Computed values

Formula	Symmetry	Case	Theory	Remark	Result
tetragonal Tb$_{2}$Pd$_{2}$In	No. 127	-	PBEsol	-	volume 21.3 Å³ per atom
triclinic ordered CdAs$_{1.75}$P$_{0.25}$	No. 1	-	AM05	doubtful: it includes the strain energy of another functional's geometry	energy of mixing from CdP2 and CdAs2 in the Pna21 structure 9.572 meV/atom
orthorhombic Ta$_{4}$Nb$_{5}$W	No. 38	-	PBEsol	-	formation energy -0.01 eV per atom
hexagonal Zr$_{6}$CoSn$_{2}$	No. 189	-	r²SCAN	-	density of states within about 0.4 eV of the Fermi level 0.972 states/eV per atom
monoclinic Sr$_{2}$Y$_{2}$O$_{5}$	No. 12	-	PBEsol	-	calculated band gap 3.33 eV
VFeP	Pnma	-	PET-OMat-S (machine-learned potential)	-	volume 11.5 Å³ per atom
tin monoxide	-	N$_{O}$ defect in a sheet, 5.56% N doping	r²SCAN	-	density of states within about 0.4 eV of the Fermi level 0.139 states/eV per atom
monoclinic In$_{2}$AlGaS$_{4}$	No. 5	-	WC	doubtful: the gap is so narrow that the bands may be inverted	hole mass (harmonic mean over directions) 0.446 m_e